First-principles data

Al5PAs4 (I-4m2) was studied in DFT (PBEsol), where its εs equals 11.3.
rhombohedral double perovskite Ba₂BiSbO₆ was studied in r2SCAN meta-GGA, where its εs equals 30.7.
Within DFT (PBEsol), CaSiO₃ (P2₁2₁2₁) is found to have an εs of 8.6. In experiments on CaSiO3 (wollastonite, P-1), the static permittivity is 6.17 (293 K).
CaGa₂Se₄ (calcium gallium selenide) (I422) was studied in r2SCAN meta-GGA, where its εs equals 15.0.
KAuO₂ (potassium gold oxide) (Cmcm) was studied in r2SCAN meta-GGA, where its εs equals 6.0.
Within r2SCAN meta-GGA, SrHfF6 (Fm-3m) (started as Fm-3m) is found to have an εs of 4.9.
NaCl-type MgSe was studied in DFT (PBEsol), where its εs equals 17.5.
ZnTlAlS₄ (zinc thallium aluminum sulfide) (I-4) was studied in DFT (PBEsol) (remark: doubtful), where its εs equals 11.4.
ordered BaSe₀.₅S₂.₅ (C2) was studied in r2SCAN meta-GGA (remark: doubtful), where its εs equals 9.3.
Within r2SCAN meta-GGA, Be2CdZn2S5 (R3m) (on the lattice of Be2CdZn2Se5) is found to have an εs of 11.7.
Within DFT (PBEsol), NaRbBi2Se4 (C2) (remark: doubtful) is found to have an εs of 30.1.
Within r2SCAN meta-GGA, CsRbNa2Ti2O6 (Amm2) (+1.2% uniaxial strain along [100]) is found to have an εs of 10.8.